DFT results

1. copper germanium sulphide (Cu2GeS3) in Imm2, under uniaxial strain of -2.25% in the [010] direction: vdW-DF-cx average DOS within approximately ±0.2 eV of the Fermi level 0.093 states/eV per atom, elastic strain energy 2.722 meV/atom, σ (uniaxial, tension positive) -2.077 GPa
2. Hf3MnO in Pm-3m: GGA-PBEsol (remark: without LO-TO splitting) highest phonon wavenumber at q = 0 (without LO–TO splitting) 554 1/cm
3. ordered Hf0.5Zr1.5Pd3Ag in I4mm: HSEsol calculated band-gap energy 0.00 eV
4. CsRb2Na3Sb2 in R-3m: GGA-PBEsol (remark: without LO-TO splitting) highest phonon wavenumber at q = 0 (without LO–TO splitting) 249 1/cm
5. La3Fe6SiGe2 in C2/m: PET-OMat-S (machine-learned potential) S-wave velocity of the polycrystalline material 2.324 km s⁻¹, θD^el 290.5 K
6. Zn5Se2Te3 in I-4m2: GGA-PBEsol E_form -0.49 eV/atom
7. Na3TaSe3S in Cm: r²SCAN lowest Γ-point phonon frequency excluding acoustic modes (imaginary reported as negative) 38.24 1/cm
8. NbCu in P4/mmm: HSE (remark: without LO-TO splitting) highest phonon wavenumber at q = 0 (without LO–TO splitting) 230 1/cm